1. H loss from cyclo[C(CHCH2)CHCHCHCH]* to the surface, giving cyclo[C(CHCH)CHCHCHCH]* + H*, on Co(0001): rev-vdW-DF2 (remark: this method missed its lab check) activation barrier relative to the adsorbed reactant 0.53 eV
2. tBuOH adsorbed on bare NiSi(010), in the setting Pnma, whose b is the shortest axis, molecular adsorption, coverage 0.89 nm⁻²: vdW-DF2 (remark: the thin slab distorts; the surface is metastable, as it has a lower form) shortest O-Si bond length between adsorbate and surface 1.94 Å
3. intermetallic CuAl2 [I4/mcm, no. 140], (310) surface plane, outer planes as cut: Al/Al/Al/Al at depths of 0.0/0.1/1.3/1.4 Å, axes: 6.0 × 6.0 × 4.9 Å: r2SCAN+rVV10//rev-vdW-DF2 (remark: not checked against measurements; in this method the crystal is unstable against its neighbouring phases) surface energy σ (at mid-range chemical potentials) 1.35 J m-2
4. dissociative ionization of gaseous FeOCl into FeO + Cl⁺ + 2 e⁻ by electron impact: r2SCAN-D4//ωB97X-D3(BJ) (remark: not checked against measurements; a ground state's spin is unsure) thermodynamic energy threshold E_thr at 0 K 17.06 eV
5. aniline adsorbed on Si0.5Ge0.5(100), with OH on each dimer's Si and H on its Ge, on alternate sides of the row, molecular adsorption, coverage 0.82 nm⁻²: HSE06-D3//r2SCAN+rVV10 (remark: not checked against measurements; one random arrangement of the alloy) adsorption energy, defined as E(adsorbate/surface) − E(surface) − E(free adsorbate) -0.82 eV
6. a-In–Ga–Zn–O with cation ratio In:Ga:Zn = 1:3:6, O atom (bonded to 1 Ga and 3 Zn at 1.84 to 2.11 Å), quenched structure 4, no defects: HSE06 on r2SCAN geometries (remark: such values missed their lab check; a learned potential made the glass) C_Q (e²qQ/h) of ¹⁷O -3.62 MHz
7. clean Cu(111), ordered monolayer of the carboxylic acid C13H26O2 (R-COOH → RCOO* + ½ H2, R = dodecyl), surface density 4.55 molecules per nm², 1 in each cell: optB88-vdW on rev-vdW-DF2 geometries (remark: not checked against measurements; noisy by about 0.05 eV) work function of the surface without the monolayer 5.06 eV
8. bare amorphous InGaZnO4, C atom (bonded to 2 H, C and Zn) of intact adsorbed ZnEt2, coverage 0.86 per nm²: HSE06 ΔSCF on r2SCAN+rVV10 geometries (remark: not checked against measurements; one small patch, and a learned potential made the glass; at best metastable, as a reacted form is lower) core-level C 1s binding-energy shift (relative to C bonded to 2 H, C and Zn in gaseous ZnEt2) -0.15 eV
9. monoclinic HfO2, point defect W_Hf, total magnetic moment 2 μB for q = -2 and 1 μB for q = -3, metastable configuration at q = -2: HSE06 (remark: one charge is never the lowest (negative U); the same atoms are lower as another defect; the host also self-traps holes; such energies were too low in their lab check) E_em for hole capture at q = -3 (vertical, if radiative) 3.94 eV
10. Ca-Ta codoped zincblende AlN with 8.33% and 4.17% of the cations replaced, respectively, zero stress, one Al42Ca4Ta2N48 special quasirandom structure (SQS): r2SCAN+rVV10 (remark: not checked against measurements) energy difference from the wurtzite phase, E − E_wurtzite 105.3 meV per formula unit
11. CF2 adsorbed on bare W(110), coverage 0.88 per nm², intact: RPA@PBEsol//r2SCAN+rVV10 (remark: not checked against measurements; at best metastable, as a reacted form is lower in r2SCAN+rVV10) adsorption energy, defined as E(adsorbate/surface) − E(surface) − E(free adsorbate) -2.08 eV
12. HfO2 (tetragonal, P42/nmc) with [Zr] = 75% of cation sites and the dopants filling consecutive cation planes normal to the FE-phase a axis one by one, Zr24Hf8O64 periodic cell, no epitaxial constraint, relaxed lattice: r2SCAN+rVV10 mean Born effective charge on Zr atoms 5.43 e, mean Born effective charge on Hf atoms 5.34 e, mean Born effective charge on O atoms -2.70 e
13. gas-phase reaction SiH3(tBu) → SiH4 + Me2C=CH2: CCSD(T)//PBE0-D3(BJ) (remark: not checked against measurements) ΔH_rxn at 298 K 96.6 kJ/mol
14. diamond cubic Si [Fd-3m, no. 227], H_i–Sn_Si complex, charge 0, spin 1/2, about C3v symmetry, nucleus: Sn with 4 Si at 2.55 to 2.83 Å, part of the defect and with the most spin: HSE06 (remark: this charge is never the stable one; sensitive to the k-mesh; the isotropic part lacks core polarization) ¹¹⁹Sn isotropic hyperfine parameter -1586 MHz, ¹¹⁹Sn dipolar hyperfine coupling T (A∥ = a_iso + 2T) -289 MHz
15. 3C-SiC (space group F-43m) doped with 1.5×10²¹ cm⁻³ B occupying 3.12% of the Si sites, non-SOC calculation, ordered array of neutral impurities, host at its undoped r2SCAN lattice constants: LAK on r2SCAN geometries (remark: not checked against measurements) Fermi level penetration into the valence band (rigid bands of the pure host, same hole density) 0.163 eV, N(E_F) of the undoped host with rigid bands at the same hole concentration 1.3e+22 per eV per cm³
16. gas-phase dissociative ionization e⁻ + HfCp2(NH2) → HfCp(NH2) + Cp⁺ + 2 e⁻: PBE0-D3(BJ)//ωB97X-D3(BJ) (remark: not checked against measurements) thermodynamic energy threshold E_thr at 0 K 12.91 eV
17. third intermediate in the aqueous cleavage of the Ge-O bond of Ge(OH)F2-OGe(OH)3 (a cluster model of GeO2) by HF, 3 further explicit waters, etchant at 1 mol/L, associative path; at this point: adduct: B3LYP-D4/C-PCM Ge(central)–O(leaving) bond length 2.012 Å
18. α-cristobalite SiO2(101) with 4.9 single silanols per nm², C atom (in C3H9Al; bonded to 3 H and Al; C-Al 1.96 Å; one of 2 alike) of the adsorbed product of the step O-SiMe3* + Al2Me6 → O-Al2Me5* + SiMe4 (earlier: SiMe3(NMe2) binds at O-H and loses NMe2 as HNMe2), coverage 0.61 per nm²: HSE06 ΔSCF on r2SCAN+rVV10 geometries (remark: not checked against measurements; the product may have lower forms) core-level C 1s binding-energy shift (relative to C bonded to 3 H and Al in gaseous Al2Me6) -0.21 eV
19. an isolated pair of neutral Ca and W atoms, lowest electronic state found, relative to the separate atoms: scalar-relativistic LDA (remark: not checked against measurements; lacks spin-orbit coupling, which matters here) V(r = 1.6 Å) 6.872 eV, V(r = 1.8 Å) 1.629 eV, V(r = 2 Å) -0.097 eV, V(r = 2.2 Å) -0.956 eV, V(r = 2.4 Å) -1.255 eV, V(r = 2.6 Å) -1.698 eV
20. reaction Ni(iPr-amd)2* → Ni(CH3CH(CH2)NC(CH3)NCH(CH3)CH3)(iPr-amd)* + H* on Al/Ni-terminated NiAl(110) precovered with 8.5 H per nm², 1.64 nm² cell, iPr-amd: N,N'-diisopropylacetamidinate: RPBE//rev-vdW-DF2 (remark: the reactant is unbound in this method, so this means little) activation barrier relative to the adsorbed reactant 1.25 eV
21. iridium silicide (IrSi) [Pnma, no. 62], freestanding 0.42 nm thick membrane with (101) surface orientation, made, 6 atomic planes, Ir termination top and bottom, bulk-truncated d_12(Ir–Si) = 0.21 Å, 300 K, I ∥ [10-1]: r²SCAN (remark: not checked against measurements; partly reconstructed from the ideal cut) ballistic electrical conductance per unit transverse length 2.17 G₀/nm, ballistic electrical conductance divided by cross-section area 0.404 ×10¹⁵ S/m², area-normalized ballistic conductance relative to bulk 1.56, σ/σ_bulk (same constant τ) 2.20
22. HF on β-Mo2N(001) with both Mo and N atoms in the terminating layer: rev-vdW-DF2 minimum adsorbate–surface F–Mo distance 2.39 Å, fluorine–hydrogen bond length in the adsorbate 0.99 Å
23. the aqueous cleavage of the Sc-N bond of Sc(OH)2(H2O)-NHSc(OH)2(H2O) (a cluster model of ScN) by HF2⁻, 3 further explicit waters, etchant at 1 mol/L, a path on which the metal first binds the new group: LC-ωPBE-D3(BJ)/SMD//B3LYP-D4 (remark: this method missed its lab check; the change with temperature is unreliable; the metal has fewer neighbors than in many solids, so may react far more easily than its film; the metal may hold too few waters; ωB97M-V's barriers on metals are below measured ones; forms with a further bridge, which can be much lower, were left out) decadic logarithm of the Eyring–Polanyi rate per bond in s⁻¹ at 80 °C with etchant at 1 mol dm⁻³ 5.4
24. Ir/Ir(111), single adatom at an A-type step with alternating Ir and Ag edge atoms: transition-state theory on r2SCAN+rVV10 (remark: this method missed its lab check on barriers; the adatom is metastable, as it's lower once it enters or rearranges the surface; the added element's arrangement is assumed) hop frequency per pathway for crossing the descending step at 25 °C 2.9e-13 s⁻¹, hop frequency per pathway for crossing the descending step at 100 °C 3e-08 s⁻¹, hop frequency per pathway for crossing the descending step at 250 °C 0.016 s⁻¹, hop frequency per pathway for crossing the descending step at 400 °C 24 s⁻¹
25. clean Mo(110), reaction MoCl5 → MoCl4* + Cl* at a full inhibitor layer of 1-hexyne (bound by BuCCH → C6H9* + ½ H2; 5.9 per nm²), less one molecule per cell,, lateral cell area 1.54 nm², under 10 Pa of gas: transition-state theory on optB88-vdW//r2SCAN+rVV10 (remark: not checked against measurements; from a constrained structure, not a true saddle; other bonds change too; the inhibitors move aside, over an unknown barrier; the rate leaves out the wait in a deeper state, so may be far too fast; the top may be a constrained point on the way into the layer; with estimated vibrations) log10 of the back-reaction rate constant in s⁻¹ at 400 °C 4.6
26. the reaction Ru(cymene)(tmm)* + O* → Ru(CH2C(CH)CH2)(cymene)* + OH* on Ru(0001), cymene: p-cymene, tmm: trimethylenemethane: rev-vdW-DF2 length of the breaking C-H bond in the transition state 1.54 Å, H–O distance in the transition state, forming bond 1.30 Å, magnitude of the TS imaginary frequency with the slab atoms held fixed 1455 cm^-1, net Bader charge on the adsorbate in the activated complex -0.65 e, ZPE correction to E_a,fwd -0.08 eV
27. the gas-phase reaction RuOF2 → RuOF + F: a collision-limit estimate on ωB97M-V//PBE0-D3(BJ) with Lindemann falloff (remark: not checked against measurements; a ground state's spin is unsure) upper-limit log10 k (k in s⁻¹) at 300 °C with 100 Pa of N2 as bath gas -23.3
28. gaseous Zn(NiPr2)2: PBE0-D3(BJ) electric dipole moment 0.00 D, E_HOMO -5.57 eV, calculated HOMO-LUMO energy gap 5.34 eV, ZPE 1017.9 kJ/mol, S°_298 616 J/(mol K), harmonic frequency of the strongest IR band 3124 cm^-1
29. gas-phase EI fragmentation BClI2 + e⁻ → [BClI]⁺ + I + 2e⁻: CCSD(T)//ωB97X-D3(BJ) (remark: not checked against measurements) thermodynamic energy threshold E_thr at 0 K 10.32 eV
30. cleavage of chlorine from surface-bound AlClF2, with AlF2 and Cl both staying adsorbed, on Al3Ti(110) terminated by aluminum: harmonic transition-state theory on optB88-vdW//rev-vdW-DF2 (remark: the same calculation in rev-vdW-DF2 missed its lab check on barriers) decadic logarithm of the forward rate coefficient in s⁻¹ at 200 °C 8.1, decadic logarithm of the forward rate coefficient in s⁻¹ at 300 °C 8.9, decadic logarithm of the forward rate coefficient in s⁻¹ at 400 °C 9.5, lg(k_rev/s⁻¹) at 300 °C, site-normalised, unit coverages 12.2, log10 of the reactive uptake coefficient per gas-surface collision at T = 300 °C 0.0
31. gaseous MoF3(NH2), name: amidotrifluoromolybdenum: ωB97M-V//ωB97X-D3(BJ) lowest-energy spin multiplicity 3
32. dissociative attachment process e + MnOCl2 → O⁻ + MnCl2 in the gas phase: CCSD(T)//ωB97X-D3(BJ) (remark: not checked against measurements; some of this molecule's thresholds have a large triples correction; spin-contaminated) thermodynamic energy threshold E_thr at 0 K 1.00 eV